ordered Mg0.5Cd0.5I2 (P2/m) | HSE06+D3 | mean interlayer spacing ⟨d⟩: 7.101 Å
ordered Sb2S0.5Te2.5 (C2/m) | HSE06+D3 | mean interlayer spacing ⟨d⟩: 10.16 Å
GeSb2SeTe3 (Pm) | r2SCAN+rVV10 | mean interlayer spacing ⟨d⟩: 13.84 Å
Bi4Sb2Se4Te5 (Cm) | HSE06+D3 | mean interlayer spacing ⟨d⟩: 10.22 Å
In6TeS2Se3 (Cm) | r2SCAN+D3(BJ) | mean interlayer spacing ⟨d⟩: 8.507 Å
Bi2Sb4SeTe8 (Cm) | HSE06+D3 | mean interlayer spacing ⟨d⟩: 10.26 Å
CuClI (C2/m) | r2SCAN+D3(BJ) | mean interlayer spacing ⟨d⟩: 6.252 Å
Sb3AsSe6 (P21/m) | HSE06+D3 | mean interlayer spacing ⟨d⟩: 11.36 Å